DFT results

pyrochlore yttrium iridate
functional: r2SCAN
dω/dP of the highest-frequency phonon: 5.1 cm-1/GPa
Grüneisen parameter of the highest-frequency mode: 1.65
smallest Gruneisen parameter of phonon modes at 50 cm-1 and above: 0.67
volumetric elastic modulus: 217 GPa

Hf2Mn (Fd-3m)
functional: r2SCAN
dω/dP of the highest-frequency phonon: 2.8 cm-1/GPa
Grüneisen parameter of the highest-frequency mode: 1.24
smallest Gruneisen parameter of phonon modes at 50 cm-1 and above: 0.5
volumetric elastic modulus: 98 GPa